Relaxed structures from a DFT study of Sc on Au's site at the coherent twin boundary on (111) in Au (Fm-3m)

They can include metastable forms, forms that only their symmetry keeps from distorting, and reference structures, such as a clean host or a free molecule. Many lattices were held, and may come from another functional. Learned potentials proposed many of the starting structures, and made any amorphous part.

A periodic cell with the fault and a point defect at one site (167 Au and 1 Sc atoms), relaxed in r2SCAN:
168
Lattice="8.7537 -5.054 0 0 10.108 0 0 0 33.4169" pbc="T T T"
Au 5.828 -3.365 2.341
Au 1.458 -0.842 2.347
Au 4.373 -0.839 2.349
Au 7.294 -0.847 2.349
Au 0 1.683 2.347
Au 2.925 1.689 2.341
Au 5.84 1.686 2.349
Au 1.46 4.207 2.349
Au 4.381 4.215 2.349
Au 7.296 4.212 2.347
Au 0 6.73 2.341
Au 2.914 6.74 2.349
Au 7.301 -4.215 4.746
Au 2.915 -1.683 4.735
Au 5.828 -1.684 4.733
Au 1.453 0.839 4.746
Au 4.382 0.849 4.733
Au 7.298 0.835 4.733
Au 0 3.366 4.735
Au 2.926 3.37 4.733
Au 5.839 3.371 4.735
Au 1.456 5.889 4.733
Au 4.372 5.903 4.733
Au 0 8.431 4.746
Au 4.376 -2.527 7.132
Au 7.301 -2.541 7.132
Sc 0 0 7.132
Au 2.902 0.002 7.132
Au 5.836 0 7.132
Au 1.452 2.513 7.132
Au 4.377 2.527 7.132
Au 7.304 2.54 7.132
Au 0 5.053 7.132
Au 2.918 5.054 7.132
Au 5.851 5.056 7.132
Au 1.45 7.594 7.132
Au 7.301 -4.215 9.518
Au 2.915 -1.683 9.529
Au 5.828 -1.684 9.531
Au 1.453 0.839 9.518
Au 4.382 0.849 9.531
Au 7.298 0.835 9.531
Au 0 3.366 9.529
Au 2.926 3.37 9.531
Au 5.839 3.371 9.529
Au 1.456 5.889 9.531
Au 4.372 5.903 9.531
Au 0 8.431 9.518
Au 5.828 -3.365 11.923
Au 1.458 -0.842 11.917
Au 4.373 -0.839 11.914
Au 7.294 -0.847 11.914
Au 0 1.683 11.917
Au 2.925 1.689 11.923
Au 5.84 1.686 11.914
Au 1.46 4.207 11.914
Au 4.381 4.215 11.914
Au 7.296 4.212 11.917
Au 0 6.73 11.923
Au 2.914 6.74 11.914
Au 4.372 -2.524 14.307
Au 7.294 -2.527 14.298
Au 0 0 14.298
Au 2.919 0.001 14.298
Au 5.836 0 14.3
Au 1.46 2.527 14.298
Au 4.382 2.53 14.307
Au 7.295 2.526 14.298
Au 0 5.048 14.307
Au 2.918 5.054 14.3
Au 5.835 5.055 14.298
Au 1.459 7.58 14.298
Au 7.295 -4.212 16.681
Au 2.915 -1.683 16.685
Au 5.837 -1.685 16.683
Au 1.458 0.842 16.681
Au 4.376 0.842 16.683
Au 7.295 0.843 16.683
Au 0 3.367 16.685
Au 2.917 3.369 16.683
Au 5.838 3.371 16.685
Au 1.459 5.897 16.683
Au 4.378 5.896 16.683
Au 0 8.424 16.681
Au 5.836 -3.369 19.066
Au 1.458 -0.842 19.067
Au 4.377 -0.843 19.065
Au 7.295 -0.842 19.065
Au 0 1.683 19.067
Au 2.918 1.685 19.066
Au 5.835 1.685 19.065
Au 1.458 4.212 19.065
Au 4.377 4.211 19.065
Au 7.296 4.212 19.067
Au 0 6.739 19.066
Au 2.918 6.739 19.065
Au 4.378 -2.528 21.449
Au 7.295 -2.526 21.447
Au 2.919 -0.001 21.447
Au 5.836 0 21.446
Au 1.459 2.528 21.447
Au 4.376 2.526 21.449
Au 7.294 2.527 21.447
Au 0 5.055 21.449
Au 2.918 5.054 21.446
Au 5.835 5.053 21.447
Au 1.46 7.581 21.447
Au 0 0 21.45
Au 7.294 -4.211 23.84
Au 2.917 -1.684 23.84
Au 5.838 -1.684 23.84
Au 1.46 0.843 23.84
Au 4.376 0.841 23.84
Au 7.293 0.844 23.84
Au 0 3.369 23.84
Au 2.916 3.37 23.84
Au 5.836 3.37 23.84
Au 1.46 5.898 23.84
Au 4.377 5.895 23.84
Au 0 8.422 23.84
Au 4.378 -2.528 26.232
Au 7.295 -2.526 26.234
Au 0 0 26.23
Au 2.919 -0.001 26.234
Au 5.836 0 26.234
Au 1.459 2.528 26.234
Au 4.376 2.526 26.232
Au 7.294 2.527 26.234
Au 0 5.055 26.232
Au 2.918 5.054 26.234
Au 5.835 5.053 26.234
Au 1.46 7.581 26.234
Au 5.836 -3.369 28.614
Au 1.458 -0.842 28.613
Au 4.377 -0.843 28.616
Au 7.295 -0.842 28.616
Au 0 1.683 28.613
Au 2.918 1.685 28.614
Au 5.835 1.685 28.616
Au 1.458 4.212 28.616
Au 4.377 4.211 28.616
Au 7.296 4.212 28.613
Au 0 6.739 28.614
Au 2.918 6.739 28.616
Au 7.295 -4.212 31
Au 2.915 -1.683 30.996
Au 5.837 -1.685 30.998
Au 1.458 0.842 31
Au 4.376 0.842 30.998
Au 7.295 0.843 30.998
Au 0 3.367 30.996
Au 2.917 3.369 30.998
Au 5.838 3.371 30.996
Au 1.459 5.897 30.998
Au 4.378 5.896 30.998
Au 0 8.424 31
Au 4.372 -2.524 33.374
Au 7.294 -2.527 33.382
Au 0 0 33.382
Au 2.919 0.001 33.382
Au 5.836 0 33.381
Au 1.46 2.527 33.382
Au 4.382 2.53 33.374
Au 7.295 2.526 33.382
Au 0 5.048 33.374
Au 2.918 5.054 33.381
Au 5.835 5.055 33.382
Au 1.459 7.58 33.382

A periodic cell with the fault and a point defect at one site (167 Au and 1 Sc atoms), relaxed in r2SCAN:
168
Lattice="8.7537 -5.054 0 0 10.108 0 0 0 33.4169" pbc="T T T"
Au 4.378 -0.843 2.347
Au 1.459 4.213 2.347
Au 7.294 4.211 2.347
Au 5.833 -3.366 2.351
Au 1.459 -0.834 2.365
Au 7.29 -0.842 2.351
Au 0.007 1.681 2.365
Au 2.911 1.681 2.365
Au 5.838 1.688 2.351
Au 4.381 4.212 2.351
Au 0.002 6.735 2.351
Au 2.916 6.735 2.351
Au 7.314 -4.211 4.738
Au 2.908 -1.668 4.738
Au 5.836 -1.685 4.737
Sc 1.459 0.842 4.745
Au 4.357 0.843 4.738
Au 7.295 0.842 4.736
Au 0.009 3.352 4.738
Au 2.909 3.352 4.738
Au 5.835 3.369 4.737
Au 1.459 5.897 4.737
Au 4.377 5.896 4.736
Au 0.01 8.44 4.738
Au 4.38 -2.528 7.133
Au 7.293 -2.526 7.143
Au 0.005 0.003 7.121
Au 2.913 0.003 7.121
Au 5.839 -0.002 7.133
Au 1.459 2.521 7.121
Au 4.378 2.528 7.143
Au 7.292 2.526 7.133
Au 0 5.057 7.133
Au 2.917 5.057 7.133
Au 5.833 5.052 7.133
Au 1.459 7.579 7.143
Au 5.834 -1.683 9.529
Au 8.753 -1.682 9.536
Au 1.459 0.842 9.528
Au 4.38 0.842 9.536
Au 7.295 0.842 9.53
Au 2.919 3.372 9.536
Au 5.838 3.371 9.529
Au 8.752 3.367 9.536
Au 1.459 5.894 9.529
Au 4.377 5.896 9.53
Au 7.292 5.896 9.536
Au 2.92 8.421 9.536
Au 5.833 -3.366 11.917
Au 1.459 -0.842 11.913
Au 4.376 -0.842 11.915
Au 7.291 -0.841 11.917
Au 0 1.685 11.913
Au 2.918 1.685 11.913
Au 5.839 1.688 11.917
Au 1.459 4.211 11.915
Au 4.381 4.213 11.917
Au 7.296 4.212 11.915
Au 0.001 6.735 11.917
Au 2.917 6.735 11.917
Au 4.375 -2.526 14.299
Au 7.295 -2.527 14.296
Au 0 0 14.297
Au 2.917 0 14.297
Au 5.834 0.001 14.299
Au 1.459 2.526 14.297
Au 4.376 2.527 14.296
Au 7.297 2.528 14.299
Au 0 5.052 14.299
Au 2.918 5.052 14.299
Au 5.837 5.055 14.299
Au 1.459 7.581 14.296
Au 7.295 -4.212 16.681
Au 2.917 -1.684 16.681
Au 5.836 -1.685 16.679
Au 1.459 0.842 16.68
Au 4.376 0.842 16.681
Au 7.295 0.842 16.679
Au 0 3.369 16.681
Au 2.918 3.369 16.681
Au 5.836 3.369 16.679
Au 1.459 5.897 16.679
Au 4.377 5.896 16.679
Au 0 8.424 16.681
Au 5.836 -3.369 19.062
Au 1.459 -0.841 19.064
Au 4.377 -0.843 19.062
Au 7.294 -0.843 19.062
Au 0.001 1.684 19.064
Au 2.917 1.684 19.064
Au 5.836 1.685 19.062
Au 1.459 4.212 19.062
Au 4.377 4.211 19.062
Au 7.294 4.211 19.062
Au 0 6.739 19.062
Au 2.918 6.739 19.062
Au 4.376 -2.527 21.445
Au 7.295 -2.527 21.445
Au 2.919 -0.001 21.445
Au 5.836 0.001 21.445
Au 1.459 2.528 21.445
Au 4.377 2.527 21.445
Au 7.295 2.527 21.445
Au -0.001 5.054 21.445
Au 2.919 5.054 21.445
Au 5.836 5.055 21.445
Au 8.753 5.053 21.445
Au 1.459 7.581 21.445
Au 7.294 -4.212 23.84
Au 2.919 -1.685 23.84
Au 5.836 -1.685 23.839
Au 1.459 0.842 23.836
Au 4.377 0.842 23.84
Au 7.295 0.842 23.841
Au 0 3.37 23.84
Au 2.918 3.37 23.84
Au 5.835 3.369 23.839
Au 1.459 5.897 23.839
Au 4.377 5.896 23.841
Au -0.001 8.423 23.84
Au 4.377 -2.527 26.234
Au 7.295 -2.527 26.232
Au 0.001 0.001 26.232
Au 2.916 0.001 26.232
Au 5.836 0 26.234
Au 1.459 2.525 26.232
Au 4.377 2.527 26.232
Au 7.294 2.527 26.234
Au 0 5.054 26.234
Au 2.917 5.054 26.234
Au 5.836 5.054 26.234
Au 1.459 7.581 26.232
Au 5.837 -3.369 28.615
Au 1.459 -0.842 28.617
Au 4.374 -0.841 28.613
Au 7.295 -0.843 28.615
Au 0 1.684 28.617
Au 2.918 1.684 28.617
Au 5.835 1.685 28.615
Au 1.459 4.209 28.613
Au 4.376 4.211 28.615
Au 7.297 4.213 28.613
Au 0 6.739 28.615
Au 2.918 6.739 28.615
Au 7.294 -4.211 31
Au 5.831 -1.682 30.992
Au 8.753 -1.684 31
Au 1.459 0.842 31
Au 4.378 0.843 31
Au 7.295 0.842 30.997
Au 2.919 3.37 31
Au 5.841 3.372 30.992
Au 1.459 5.891 30.992
Au 4.377 5.896 30.997
Au 0 8.422 31
Au 2.918 8.422 31
Au 7.287 -2.523 33.374
Au 0.001 0.001 33.381
Au 2.917 0.001 33.381
Au 5.834 0.003 33.382
Au 8.753 -0.003 33.382
Au 1.459 2.525 33.381
Au 4.384 2.531 33.374
Au 7.298 2.528 33.382
Au 2.919 5.051 33.382
Au 5.838 5.057 33.382
Au 1.459 7.572 33.374
Au 4.374 7.581 33.382

A periodic cell with the fault and a point defect at one site (167 Au and 1 Sc atoms), relaxed in r2SCAN:
168
Lattice="8.7537 -5.054 0 0 10.108 0 0 0 33.4169" pbc="T T T"
Au 5.836 -3.369 2.353
Au 1.468 -0.826 2.353
Au 4.367 -0.826 2.353
Au 7.295 -0.842 2.353
Au 0.019 1.685 2.353
Sc 2.918 1.685 2.354
Au 5.817 1.685 2.353
Au 1.469 4.195 2.353
Au 4.367 4.195 2.353
Au 7.295 4.212 2.353
Au 0 6.739 2.353
Au 2.918 6.739 2.353
Au 5.841 -1.686 4.74
Au 8.753 -1.684 4.744
Au 1.465 0.846 4.727
Au 4.371 0.846 4.727
Au 7.298 0.839 4.74
Au 2.918 3.363 4.727
Au 5.837 3.37 4.744
Au 8.749 3.368 4.74
Au 1.461 5.901 4.74
Au 4.375 5.901 4.74
Au 7.292 5.893 4.74
Au 2.918 8.422 4.744
Au 4.378 -2.524 7.137
Au 7.297 -2.53 7.137
Au 2.918 0.003 7.137
Au 5.844 -0.005 7.144
Au 1.462 2.525 7.137
Au 4.374 2.525 7.137
Au 7.293 2.524 7.137
Au 8.745 5.049 7.144
Au 0.004 5.053 7.137
Au 2.918 5.064 7.144
Au 5.832 5.053 7.137
Au 1.458 7.584 7.137
Au 7.293 -4.211 9.534
Au 2.918 -1.685 9.53
Au 5.836 -1.687 9.534
Au 1.459 0.842 9.53
Au 4.377 0.842 9.53
Au 7.297 0.843 9.534
Au -0.001 3.37 9.53
Au 2.918 3.37 9.53
Au 5.837 3.37 9.53
Au 1.457 5.898 9.534
Au 4.379 5.898 9.534
Au 0 8.421 9.534
Au 5.836 -3.369 11.919
Au 1.459 -0.842 11.913
Au 4.377 -0.842 11.913
Au 7.295 -0.842 11.913
Au 0.001 1.685 11.913
Au 2.918 1.685 11.913
Au 5.835 1.685 11.913
Au 1.459 4.211 11.913
Au 4.377 4.211 11.913
Au 7.295 4.212 11.913
Au 0 6.739 11.919
Au 2.918 6.738 11.913
Au 4.376 -2.526 14.297
Au 7.296 -2.527 14.297
Au 0.001 0 14.297
Au 2.918 0.001 14.297
Au 5.835 0 14.297
Au 1.46 2.527 14.297
Au 4.376 2.527 14.297
Au 7.294 2.527 14.297
Au 0 5.053 14.297
Au 2.918 5.053 14.297
Au 5.836 5.053 14.297
Au 1.46 7.582 14.297
Au 7.295 -4.211 16.678
Au 2.918 -1.685 16.68
Au 5.835 -1.685 16.678
Au 1.459 0.842 16.68
Au 4.377 0.842 16.68
Au 7.295 0.843 16.678
Au -0.001 3.37 16.68
Au 2.918 3.369 16.68
Au 5.836 3.37 16.68
Au 1.459 5.896 16.678
Au 4.377 5.896 16.678
Au 0 8.423 16.678
Au 5.836 -3.369 19.062
Au 1.459 -0.842 19.062
Au 4.377 -0.842 19.062
Au 7.295 -0.842 19.062
Au 0 1.684 19.062
Au 2.918 1.685 19.062
Au 5.836 1.684 19.062
Au 1.459 4.212 19.062
Au 4.377 4.212 19.062
Au 7.295 4.212 19.062
Au 0 6.739 19.062
Au 2.918 6.738 19.062
Au 4.377 -2.527 21.445
Au 7.295 -2.527 21.445
Au 0 0 21.445
Au 2.918 0.001 21.443
Au 5.836 0 21.445
Au 1.459 2.527 21.443
Au 4.376 2.527 21.443
Au 7.295 2.527 21.445
Au 0 5.054 21.445
Au 2.918 5.054 21.445
Au 5.836 5.054 21.445
Au 1.459 7.581 21.445
Au 7.295 -4.212 23.839
Au 2.918 -1.685 23.838
Au 5.836 -1.684 23.839
Au 1.461 0.843 23.837
Au 4.375 0.843 23.837
Au 7.295 0.842 23.839
Au 0 3.369 23.838
Au 2.918 3.367 23.837
Au 5.836 3.369 23.838
Au 1.459 5.896 23.839
Au 4.376 5.896 23.839
Au 0 8.424 23.839
Au 4.377 -2.526 26.231
Au 7.295 -2.527 26.231
Au 0.002 0.001 26.229
Au 2.918 0 26.234
Au 5.833 0.001 26.229
Au 1.459 2.527 26.234
Au 4.377 2.527 26.234
Au 7.294 2.527 26.231
Au 0 5.053 26.231
Au 2.918 5.051 26.229
Au 5.835 5.053 26.231
Au 1.459 7.582 26.231
Au 5.836 -3.369 28.612
Au 1.459 -0.843 28.616
Au 4.377 -0.843 28.616
Au 7.29 -0.839 28.608
Au -0.001 1.685 28.616
Au 2.918 1.685 28.615
Au 5.837 1.685 28.616
Au 1.458 4.212 28.616
Au 4.378 4.212 28.616
Au 7.3 4.215 28.608
Au 0 6.739 28.612
Au 2.918 6.733 28.608
Au 7.297 -4.209 30.998
Au 5.833 -1.684 30.998
Au 8.746 -1.68 30.99
Au 1.46 0.843 30.997
Au 4.376 0.843 30.997
Au 7.293 0.845 30.998
Au 2.918 3.368 30.997
Au 5.843 3.374 30.99
Au 1.458 5.893 30.998
Au 4.378 5.893 30.998
Au 0.003 8.424 30.998
Au 2.918 8.415 30.99
Au 7.292 -2.523 33.383
Au 2.918 0.007 33.396
Au 5.837 -0.001 33.379
Au 8.749 0.001 33.383
Au 1.465 2.523 33.396
Au 4.37 2.523 33.396
Au 7.298 2.531 33.383
Au 2.918 5.056 33.379
Au 5.84 5.055 33.383
Au 8.752 5.053 33.379
Au 1.461 7.577 33.383
Au 4.375 7.577 33.383

A periodic cell with the fault and a point defect at one site (167 Au and 1 Sc atoms), relaxed in r2SCAN:
168
Lattice="8.7537 -5.054 0 0 10.108 0 0 0 33.4169" pbc="T T T"
Au 1.453 -0.839 2.343
Au 0 1.678 2.343
Au 7.301 4.215 2.343
Au 5.835 -3.369 2.36
Au 4.38 -0.846 2.356
Au 7.297 -0.838 2.356
Au 2.919 1.685 2.36
Au 5.831 1.684 2.356
Au 1.457 4.216 2.356
Au 4.374 4.208 2.356
Au 0 6.737 2.36
Au 2.922 6.738 2.356
Au 7.296 -4.212 4.742
Au 2.926 -1.689 4.75
Au 5.839 -1.685 4.742
Au 1.458 0.842 4.742
Au 4.375 0.84 4.742
Au 7.293 0.846 4.742
Au 0 3.378 4.75
Au 2.914 3.369 4.742
Au 5.828 3.365 4.75
Au 1.46 5.9 4.742
Au 4.379 5.894 4.742
Au 0 8.425 4.742
Au 4.383 -2.53 7.143
Au 7.296 -2.526 7.134
Au 0 0 7.135
Au 2.918 -0.001 7.134
Au 5.836 0 7.139
Au 1.458 2.528 7.134
Au 4.371 2.524 7.143
Au 7.293 2.527 7.134
Au 0 5.061 7.143
Au 2.918 5.054 7.139
Au 5.835 5.053 7.134
Au 1.46 7.581 7.134
Au 7.296 -4.212 9.529
Au 2.918 -1.685 9.528
Au 5.838 -1.685 9.532
Au 1.458 0.842 9.529
Au 4.375 0.841 9.532
Au 7.294 0.844 9.532
Au 0 3.37 9.528
Au 2.916 3.369 9.532
Au 5.836 3.369 9.528
Au 1.459 5.898 9.532
Au 4.378 5.895 9.532
Au 0 8.424 9.529
Au 5.836 -3.37 11.913
Au 1.458 -0.842 11.913
Au 4.376 -0.843 11.912
Au 7.296 -0.842 11.912
Au 0 1.684 11.913
Au 2.917 1.684 11.913
Au 5.835 1.685 11.912
Au 1.458 4.212 11.912
Au 4.377 4.211 11.912
Au 7.295 4.212 11.913
Au 0 6.739 11.913
Au 2.918 6.739 11.912
Au 4.377 -2.527 14.297
Au 7.295 -2.526 14.295
Au 0 0 14.297
Au 2.919 0 14.295
Au 5.836 0 14.293
Au 1.459 2.528 14.295
Au 4.377 2.527 14.297
Au 7.294 2.527 14.295
Au 0 5.054 14.297
Au 2.918 5.054 14.293
Au 5.835 5.054 14.295
Au 1.459 7.58 14.295
Au 7.294 -4.211 16.678
Au 2.917 -1.684 16.678
Au 5.837 -1.684 16.678
Au 1.459 0.843 16.678
Au 4.377 0.841 16.678
Au 7.294 0.843 16.678
Au 0 3.369 16.678
Au 2.917 3.37 16.678
Au 5.837 3.37 16.678
Au 1.46 5.897 16.678
Au 4.377 5.895 16.678
Au 0 8.423 16.678
Au 5.835 -3.369 19.06
Au 1.458 -0.842 19.061
Au 4.377 -0.842 19.061
Au 7.295 -0.843 19.061
Au 0 1.684 19.061
Au 2.919 1.685 19.06
Au 5.836 1.685 19.061
Au 1.459 4.211 19.061
Au 4.377 4.212 19.061
Au 7.296 4.212 19.061
Au 0 6.737 19.06
Au 2.918 6.739 19.061
Au 4.376 -2.527 21.444
Au 7.295 -2.528 21.442
Au 0 0 21.444
Au 2.917 0.001 21.442
Au 5.836 0 21.444
Au 1.459 2.526 21.442
Au 4.377 2.527 21.444
Au 7.296 2.527 21.442
Au 0 5.053 21.444
Au 2.918 5.054 21.444
Au 5.836 5.055 21.442
Au 1.458 7.581 21.442
Au 7.295 -4.212 23.839
Au 2.915 -1.683 23.835
Au 5.836 -1.685 23.837
Au 1.459 0.842 23.839
Au 4.376 0.843 23.837
Au 7.296 0.843 23.837
Au 0 3.366 23.835
Au 2.918 3.369 23.837
Au 5.839 3.371 23.835
Au 1.458 5.897 23.837
Au 4.378 5.897 23.837
Au 0 8.424 23.839
Au 4.372 -2.524 26.224
Au 7.294 -2.527 26.232
Au 0 0 26.232
Au 2.919 0.001 26.232
Au 5.836 0 26.229
Au 1.46 2.527 26.232
Au 4.382 2.53 26.224
Au 7.295 2.526 26.232
Au 0 5.048 26.224
Au 2.918 5.054 26.229
Au 5.835 5.055 26.232
Au 1.459 7.58 26.232
Au 5.828 -3.365 28.606
Au 1.458 -0.842 28.613
Au 4.375 -0.84 28.614
Au 7.294 -0.845 28.614
Au 0 1.683 28.613
Au 2.926 1.689 28.606
Au 5.839 1.685 28.614
Au 1.46 4.209 28.614
Au 4.379 4.214 28.614
Au 7.296 4.212 28.613
Au 0 6.73 28.606
Au 2.915 6.739 28.614
Au 7.301 -4.215 31.013
Au 2.919 -1.685 30.996
Au 5.832 -1.684 31
Au 1.453 0.839 31.013
Au 4.38 0.846 31
Au 7.296 0.838 31
Au 0 3.371 30.996
Au 2.922 3.37 31
Au 5.835 3.369 30.996
Au 1.457 5.892 31
Au 4.374 5.9 31
Au 0 8.431 31.013
Au 4.377 -2.527 33.386
Au 7.304 -2.544 33.386
Sc 0 0 33.387
Au 2.899 0 33.386
Au 5.836 0 33.386
Au 1.449 2.51 33.386
Au 4.377 2.527 33.386
Au 7.304 2.544 33.386
Au 0 5.054 33.386
Au 2.918 5.054 33.386
Au 5.855 5.054 33.386
Au 1.449 7.598 33.386
